Calculated properties

At the MN12-SX level, MgScPt (space group Cmcm, orthorhombic) (-1.5% isotropic strain within the (001) plane) shows a near-Fermi-level density of states (DOS, window half-width ≈ 0.2 eV) of 0.464 states/eV per atom.
At the DFT (LDA) level, MnFeZn$_4$ (space group P4/mmm, tetragonal) (+1.6% uniaxial deformation along [100], cell otherwise fixed) shows a near-Fermi-level density of states (DOS, window half-width ≈ 0.2 eV) of 0.580 states/eV per atom, a DOS spin polarization near E$_F$ of -25.90 % and a largest local magnetic moment (spin contribution) of 2.824 μB.
At the HSEsol level, CaYIrRh$_3$ (space group R3m, rhombohedral) shows a near-Fermi-level density of states (DOS, window half-width ≈ 0.2 eV) of 0.575 states/eV per atom.
According to vdW-DF3-opt2, Hf$_3$W$_2$ (space group R$\bar{3}$m, rhombohedral) has a near-Fermi-level density of states (DOS, window half-width ≈ 0.2 eV) of 0.899 states/eV per atom.
According to DFT (LDA), MgPt$_2$In (space group Cmcm, orthorhombic) has a near-Fermi-level density of states (DOS, window half-width ≈ 0.2 eV) of 0.246 states/eV per atom.
According to WC+SOC, Ru (ruthenium) (space group R$\bar{3}$m, rhombohedral) has a near-Fermi-level density of states (DOS, window half-width ≈ 0.2 eV) of 0.867 states/eV per atom and an average band velocity magnitude at E$_F$ of 5.354 10⁵ m/s.
According to hybrid DFT (HSE06), Ca2Zn3 (space group Immm) has a near-Fermi-level density of states (DOS, window half-width ≈ 0.2 eV) of 0.454 states/eV per atom.
According to HISS, Zr$_3$SiSe (space group Cmcm, orthorhombic) (+2.4% (001) biaxial strain, out-of-plane dimension fixed) has a near-Fermi-level density of states (DOS, window half-width ≈ 0.2 eV) of 0.271 states/eV per atom, a strain energy of 18.46 meV per atom and an average in-plane stress (σ$_{xx}$ + σ$_{yy}$)/2 (tensile > 0) of 5.637 GPa.
At the DFT-PBEsol level, Ba$_2$SrAg (space group P4mm, tetragonal) (lattice parameters set to Ba$_2$SrZn values) shows a near-Fermi-level density of states (DOS, window half-width ≈ 0.2 eV) of 1.004 states/eV per atom, an average band velocity magnitude at E$_F$ of 3.044 10⁵ m/s, an isotropically averaged Drude plasma energy of 2.578 eV, an in-plane Drude plasma frequency of 2.577 eV, a c-axis Drude plasma frequency of 2.579 eV and a ρ$_{0λ}$ averaged over transport directions of 27.17 10⁻¹⁶ Ω m².
According to DFT-PBEsol, Sc$_3$In (space group P6$_3$/mmc, hexagonal) (lattice parameters set to Ti$_3$In values) has a near-Fermi-level density of states (DOS, window half-width ≈ 0.2 eV) of 1.609 states/eV per atom.
At the DFT (r2SCAN) level, Y2InS (space group R-3m) (on the lattice of Sc2InS) shows a near-Fermi-level density of states (DOS, window half-width ≈ 0.2 eV) of 0.430 states/eV per atom, an isotropically averaged Drude plasma energy of 4.217 eV, an in-plane Drude plasma frequency of 4.381 eV, a c-axis Drude plasma frequency of 3.869 eV, a ρ$_{0λ}$ averaged over transport directions of 16.60 10⁻¹⁶ Ω m² and a ρ$_{0λ}$ within the basal plane of 15.90 10⁻¹⁶ Ω m².
At the DFT (r2SCAN) level, TiAg$_2$In (space group F$\bar{4}$3m, cubic) (lattice parameters set to ZrAg$_2$In values) shows a near-Fermi-level density of states (DOS, window half-width ≈ 0.2 eV) of 0.656 states/eV per atom, an average band velocity magnitude at E$_F$ of 3.034 10⁵ m/s, an isotropically averaged Drude plasma energy of 3.442 eV and a ρ$_{0λ}$ averaged over transport directions of 14.71 10⁻¹⁶ Ω m².
At the DFT (r2SCAN) level, Zr6PtSb2 (space group P-62m) (+2.4% biaxial strain in the (11-20) plane) shows a near-Fermi-level density of states (DOS, window half-width ≈ 0.2 eV) of 0.688 states/eV per atom, a strain energy of 15.66 meV per atom and an average in-plane stress (σ$_{xx}$ + σ$_{yy}$)/2 (tensile > 0) of 4.534 GPa.
At the hybrid DFT (HSE06) level, Co2MnNiB2 (space group Fmm2, #42) shows a near-Fermi-level density of states (DOS, window half-width ≈ 0.2 eV) of 0.141 states/eV per atom, a DOS spin polarization near E$_F$ of 63.46 % and a largest local magnetic moment (spin contribution) of 3.631 μB.
At the DFT (LDA) level, MoPd$_4$ (space group R$\bar{3}$m, rhombohedral) (+1.5% isotropic strain within the (0001) plane) shows a near-Fermi-level density of states (DOS, window half-width ≈ 0.2 eV) of 1.351 states/eV per atom.
According to r2SCAN+rVV10, RuCoNiAl3 (space group P4mm) (-2% biaxial strain in the (001) plane) has a near-Fermi-level density of states (DOS, window half-width ≈ 0.2 eV) of 0.347 states/eV per atom, a strain energy of 11.14 meV per atom and an average in-plane stress (σ$_{xx}$ + σ$_{yy}$)/2 (tensile > 0) of -7.600 GPa.
At the DFT (r2SCAN) level, B1 indium monoselenide (+2.25% isotropic strain within the (001) plane) shows a near-Fermi-level density of states (DOS, window half-width ≈ 0.2 eV) of 0.437 states/eV per atom and an average band velocity magnitude at E$_F$ of 8.673 10⁵ m/s.
At the DFT-PBEsol level, SrMgCu$_2$Zn$_2$ (space group P$\bar{3}$m1, trigonal) shows a near-Fermi-level density of states (DOS, window half-width ≈ 0.2 eV) of 0.442 states/eV per atom.
According to rVV10, TiMoS$_3$Se (space group P3m1, trigonal) has a near-Fermi-level density of states (DOS, window half-width ≈ 0.2 eV) of 0.425 states/eV per atom, a G$_{VRH}$ of 24.69 GPa, a Hill-averaged Young's modulus of 63.72 GPa, an elastic stiffness coefficient c$_{11}$ of 162.6 GPa, an elastic stiffness coefficient c$_{12}$ of 52.54 GPa and an elastic stiffness coefficient c$_{13}$ of 13.72 GPa.
At the HSEsol level, ScSb (scandium antimonide) (space group P6$_3$/mmc, hexagonal) (at p = 2 GPa) shows a near-Fermi-level density of states (DOS, window half-width ≈ 0.2 eV) of 0.155 states/eV per atom and an average band velocity magnitude at E$_F$ of 5.957 10⁵ m/s.
According to hybrid DFT (HSE06), Zr2LiAu (space group P4/mmm) (on the lattice of Zr2PdAu) has a near-Fermi-level density of states (DOS, window half-width ≈ 0.2 eV) of 0.834 states/eV per atom and an average band velocity magnitude at E$_F$ of 4.293 10⁵ m/s.
According to HISS, TiPd$_2$Sb (space group P4/mmm, tetragonal) has a near-Fermi-level density of states (DOS, window half-width ≈ 0.2 eV) of 0.348 states/eV per atom and an average band velocity magnitude at E$_F$ of 4.731 10⁵ m/s.
At the hybrid DFT (HSE06) level, V$_4$FeW$_3$ (space group Im$\bar{3}$m, cubic) shows a near-Fermi-level density of states (DOS, window half-width ≈ 0.2 eV) of 0.380 states/eV per atom.
According to DFT (r2SCAN), LaSc2Al3 (space group P4/mmm) has a near-Fermi-level density of states (DOS, window half-width ≈ 0.2 eV) of 0.487 states/eV per atom, an isotropically averaged Drude plasma energy of 3.290 eV, an in-plane Drude plasma frequency of 3.744 eV, a c-axis Drude plasma frequency of 2.108 eV, a ρ$_{0λ}$ averaged over transport directions of 19.94 10⁻¹⁶ Ω m² and a ρ$_{0λ}$ within the basal plane of 15.59 10⁻¹⁶ Ω m².
At the r2SCAN+rVV10 level, In$_2$B$_2$PSb$_3$ (space group P3m1, trigonal) shows a near-Fermi-level density of states (DOS, window half-width ≈ 0.2 eV) of 0.155 states/eV per atom.
At the DFT-PBEsol level, IrPt$_3$ (space group I4/mmm, tetragonal) shows a near-Fermi-level density of states (DOS, window half-width ≈ 0.2 eV) of 1.552 states/eV per atom, an average band velocity magnitude at E$_F$ of 3.574 10⁵ m/s, an isotropically averaged Drude plasma energy of 6.929 eV, an in-plane Drude plasma frequency of 7.391 eV, a c-axis Drude plasma frequency of 5.897 eV and a ρ$_{0λ}$ averaged over transport directions of 4.532 10⁻¹⁶ Ω m².
According to DFT-PBEsol, In$_4$AlPSb$_4$ (space group R3m, rhombohedral) has a near-Fermi-level density of states (DOS, window half-width ≈ 0.2 eV) of 0.038 states/eV per atom.
At the AM05 level, Mn2CoGa (space group F-43m) (+1.2% biaxial strain in the (001) plane) shows a near-Fermi-level density of states (DOS, window half-width ≈ 0.2 eV) of 1.311 states/eV per atom, an average band velocity magnitude at E$_F$ of 1.723 10⁵ m/s, a DOS spin polarization near E$_F$ of -37.96 % and a largest local magnetic moment (spin contribution) of 2.884 μB.
At the WC level, Ta$_4$W$_2$Ru$_3$ (space group P$\bar{3}$m1, trigonal) shows a near-Fermi-level density of states (DOS, window half-width ≈ 0.2 eV) of 0.943 states/eV per atom.
According to optB88-vdW, ordered Zr$_{0.5}$Ti$_{0.5}$Se$_2$ (space group P2/m, monoclinic) (-3% isotropic strain within the (100) plane) has a near-Fermi-level density of states (DOS, window half-width ≈ 0.2 eV) of 0.242 states/eV per atom.
At the hybrid DFT (HSE06) level, Ni4Ag (space group R-3m) shows a near-Fermi-level density of states (DOS, window half-width ≈ 0.2 eV) of 0.285 states/eV per atom, a DOS spin polarization near E$_F$ of -20.89 % and a largest local magnetic moment (spin contribution) of 1.088 μB.
According to MS-PBEl, Cs$_2$ZnF$_5$ (space group P4/mmm, tetragonal) (+2% (001) biaxial strain, out-of-plane dimension fixed) (remark: doubtful: the average over energy may be far from the value at the Fermi level itself, and can even change the other way) has a near-Fermi-level density of states (DOS, window half-width ≈ 0.2 eV) of 0.897 states/eV per atom.